When As substituting for N (next to 2 Ga and 2 In) in InGa3N4 [P-4m2] (1 in 16) is calculated with r²SCAN, the lattice constant a is 3.312 Å, the c is 9.398 Å, the avg. dopant–NN distance (4 neighbors) is 2.350 Å and the atomic volume change ΔΩ/Ω0 is 4.467 %.
We ran HSE on a (11-20) slab of TaCrAlC [#187] (film thickness 7.4 Å) and found that its net magnetic moment μ is 0.64 μ_B/atom.
We ran r²SCAN on PtCu6 [#139] and found that its density of states within about 0.2 eV of the Fermi energy is 0.320 states/eV per atom.
When a Cu substitutional on Hf (Cu_Hf) in delta-HfN (1/27 substitution) is calculated with r²SCAN (remark: doubtful), the density of states within about 0.4 eV of the Fermi energy is 0.251 states/eV per atom.
When a (100) film of CaBi2F8 (about 8 Å thick (on the ordered crystal's own axes)) is calculated with GGA-PBEsol, the lattice constant a is 5.572 Å, the b-axis length is 11.09 Å, the nearest-neighbor distance averaged over all atoms is 2.201 Å and the thickness t measured between outermost atomic centres is 8.094 Å.
We ran HSE on a Cd substitutional on Ca (Cd_Ca) in Sr3CaO4 [#65] (1/4 substitution) and found that its computed widest gap in the density of states around EF is 4.631 eV and its computed energy separation between the highest filled and lowest empty states is 4.631 eV.
We ran r²SCAN+rVV10 on neutral H in an interstitial position (H_i) in Ba2In2O5 [#25] (36-atom simulation cell) and found that its net spin magnetisation per cell is 1 Bohr magnetons and its largest on-site spin moment is 0.150 Bohr magnetons.
We ran GGA-PBEsol on a (010) slab of Ni4GeSi3 [#31] (film thickness 10.4 Å) and found that its computed bandgap is 0.00 eV.
When a (100) slab of InAl4PSb4 [#82] (film thickness 4.8 Å) is calculated with MGGAC (remark: doubtful: the gap is so narrow that the bands may be crossed or inverted), the computed smallest valence-to-conduction band gap at the same k-point is 0.389 eV.
We ran GGA-PBEsol on a (110) slab of WIr [#123] (film thickness 11.7 Å) and found that its density of states within about 0.2 eV of the Fermi energy is 0.724 states/eV per atom.
When Sb substituting for Te in MgCdSTe [Pmm2] (1 in 8) is calculated with LDA (remark: doubtful), the net spin magnetisation per cell is 0.002 Bohr magnetons and the largest on-site spin moment is 0.000 Bohr magnetons.
When a neutral vacancy on the Se sublattice (V_Se) (site 2 of 4) in Zn2SSe [#8] (32-atom simulation cell) is calculated with r²SCAN, the mean outward relaxation of the nearest neighbours around the defect is -0.268 Å and the largest displacement of a host atom is 0.761 Å.
We ran r²SCAN+D4 on a Sb substitutional on Te (Sb_Te) in BeCu2SiTe4 [#121] (1/16 substitution) (remark: doubtful) and found that its substitutional energy is 0.75 eV.
When a (001) slab of MnSi2 [#139] (film thickness 14.6 Å) is calculated with r²SCAN (remark: doubtful), the element-resolved orbital moment for the most magnetic element is 0.005 Bohr magnetons.
We ran MS-B86bl on a (001) slab of V2Pd3 [#63] (film thickness 8.7 Å) and found that its density of states within about 0.2 eV of the Fermi energy is 1.082 states/eV per atom.
We ran r²SCAN+rVV10 on TiTaIr2Co4 [#25] and found that its density of states within about 0.4 eV of the Fermi energy is 0.841 states/eV per atom.